Computed values

HSE06 predicts that Fd-3m Si(110) on F-43m AlP(110) has a valence band offset Ev(film) − Ev(substrate) of 1.09 eV. When the interface of AlP with Si is measured, the valence band offset is 1.35 eV (Si's edge is the higher).
r2SCAN with hybrid band edges predicts that amorphous La0.8Ta0.2O1.7 on GaN (remark: a learned potential made the glass; this method failed a lab check: barrier for electrons) has a conduction-band offset ΔEc (insulator minus the semiconductor) of 1.80 eV.
r2SCAN+rVV10 predicts that the Cu2HgSiTe4(001) (I-42m)/Ga2Te5(121) (I4/m) interface has a separation work of 0.41 J m⁻², a closest atomic contact across the interface of 2.46 Å and an interfacial dipole of -0.02 eV.
a dielectric-dependent hybrid + SOC gives the β-(InxGa1−x)2O3 (x = 0.125)–β-Al1.25In0.5Ga0.25O3 heterointerface, coherently strained to (010)-oriented β-Ga2O3 (remark: this method failed a lab check: barrier for holes) a valence band offset Ev(first layer) − Ev(second layer) of 0.114 eV.
r2SCAN+rVV10 with HSE06 band edges gives a Sc5Si3(10-10) (P63/mcm)/AlInP2(100) (P-4m2) [zincblende (110)] Schottky contact (remark: this method failed a lab check: a barrier's change between two metals on one substrate) an n-type Schottky barrier height of 0.74 eV and a p-type Schottky barrier height of 1.45 eV.
r2SCAN+rVV10 with HSE06 band edges predicts that Fd-3m LaRu2(111) on P42/mnm MgF2(101) (remark: this method failed a lab check: a barrier's change between two metals on one substrate) has an n-type Schottky barrier height of 1.91 eV and a p-type Schottky barrier height of 7.72 eV.
r2SCAN+rVV10 predicts that the Cu2ZnGeS4(110) (I-42m)/La2Hf2O7(110) (Fd-3m) interface has a separation work of 0.51 J m⁻², a closest atomic contact across the interface of 1.90 Å and an interfacial dipole of 1.07 eV.
r2SCAN predicts that Na on CdZnTe2(110) has an interfacial energy of -2.91 J m⁻².
r2SCAN+rVV10 gives the CoSi2(110) (Fm-3m)/Li3N(10-10) (P6/mmm) interface (remark: this method failed a lab check: work of separation) a separation work of 1.45 J m⁻².
HSE06 + SOC gives In0.25Ga0.75As0.1875P0.8125/In0.375Ga0.625P on In0.375Ga0.625P(001) a conduction band offset Ec(second layer) − Ec(first layer) of 0.000 eV, a valence band offset Ev(first layer) − Ev(second layer) of 0.120 eV, a computed bandgap of the first layer of 1.938 eV and a computed bandgap of the second layer of 2.057 eV.
r2SCAN with HSE06 band edges gives a ScNi2/BP(001) Schottky junction (remark: this method failed its lab check) an n-type Schottky barrier height of 1.05 eV and a p-type Schottky barrier height of 0.90 eV.
r2SCAN with HSE06 band edges predicts that an Yb3Ge5/InGaAs2(110) Schottky junction (remark: this method failed a lab check: a barrier's change between two contacts on one III–V crystal; this method failed a lab check: a barrier's change between two nitrides or other such compounds on Si or Ge) has an n-type Schottky barrier height of -0.24 eV and a p-type Schottky barrier height of 0.76 eV.
r2SCAN+rVV10 gives TiN(001) in contact with W2C(111) an ideal work of separation (W_sep) of 2.85 J m⁻², an adhesion work (no more than twice the surface energy of the metal) of 2.85 J m⁻², a contact angle of 53 deg and an interface spacing of 1.75 Å.
r2SCAN gives an Ag3Sn/β-Ga2O3(100) Schottky junction an interfacial energy of 1.13 J m⁻².
r2SCAN+rVV10 predicts that the CdZnTe2(001) (P-4m2) [zincblende (100)]/Te(10-10) (P3121) interface has a separation work of 0.28 J m⁻², a closest atomic contact across the interface of 2.88 Å and an interfacial dipole of 0.53 eV.
r2SCAN+rVV10 with HSE06 band edges gives a vertical WTeSe/WSe2 heterostructure of monolayers (remark: this method failed a lab check: barrier for holes) a valence band offset Ev(bottom layer) − Ev(top layer) of 0.144 eV.